First-principles data

Calculations on the gas-phase reaction Mo(NEt2)6 → MoH(NEt2)5 + EtN=CHMe with PBE0-D3(BJ) (remark: not checked against measurements; a species has a lower, rearranged form) yield a reaction enthalpy at 298 K of 104.9 kJ mol⁻¹ and a ΔS of reaction at T = 298 K and p = 1 bar of 233 J/(mol K). With r2SCAN-D4//ωB97X-D3(BJ), we obtain for the vapor-phase oxidative addition (OA) step Ni(PF3)3 + NH3 → NiH(NH2)(PF3)3 (remark: the same calculation in ωB97M-V missed its lab check on transition metals' reaction enthalpies; a species has a lower, rearranged form; a species is a high-lying triplet, not what would really form) an enthalpy of reaction at 298 K of 168.4 kJ mol⁻¹. With r2SCAN-D4//PBE0-D3(BJ), we obtain for the gas-phase reaction TeH(vinyl) → Te + C2H4 (remark: not checked against measurements; spin-orbit coupling is treated only roughly) a reaction enthalpy at 298 K of 75.9 kJ mol⁻¹. With r2SCAN-D4//PBE0-D3(BJ), we obtain for the gas-phase reaction SiH2(CH3)2 → SiHCH3 + CH4 (remark: not checked against measurements) a reaction enthalpy at 298 K of 237.7 kJ mol⁻¹. Calculations on the gas-phase reaction Al(acac)Cl2 → AlCl2 + acac (acac: acetylacetonate) with r2SCAN+rVV10//PBE0-D3(BJ) (remark: not checked against measurements) yield a reaction enthalpy at 298 K of 577.4 kJ mol⁻¹. With r2SCAN-D4//PBE0-D3(BJ), we obtain for the gas-phase reaction ZrF4 + H2O → ZrF3(OH) + HF (remark: not checked against measurements) a reaction enthalpy at 298 K of 46.9 kJ mol⁻¹. With r2SCAN-D4//ωB97X-D3(BJ), we obtain for H + HfCl4 → HCl + HfCl3 (abstraction, gas phase) (remark: the same calculation in ωB97M-V missed its lab check on transition metals' reaction enthalpies; strong spin-orbit coupling is left out) an enthalpy of reaction at 298 K of 71.6 kJ mol⁻¹. Calculations on the gas-phase ligand exchange PtF6 + BH3 → PtHF5 + BH2F with CCSD(T)//ωB97X-D3(BJ) (remark: not checked against measurements; a large T1 diagnostic; a species has a lower, rearranged form; strong spin-orbit coupling is left out) yield an enthalpy of reaction at 298 K of -237.2 kJ mol⁻¹.